Computed values

Within DFT-LDA, rhombohedral Au1 H2 Li1 (R-3m) (-2% [11-20] uniaxial strain) is found to have a lowest optical phonon at the zone centre (negative if imaginary) of 240.4 cm⁻¹.
tetragonal Cs2 Mg2 P1 Sb1 (P4mm) was studied in evGW0@r2SCAN, where its computed band gap equals 2.0 eV.
orthorhombic B2 Ga1 P3 (Imm2) was studied in r2SCANh, where its computed smallest direct gap equals 1.530 eV.
hexagonal Ag2 Nb1 (P6/mmm) (external pressure of 12 GPa) was studied in PBEsol+DMFT, where its largest lasting moment of a d shell in the paramagnet equals 0.119 μB, its largest instantaneous moment of a d shell equals 1.782 μB and its mass enhancement of the quasiparticles equals 1.131.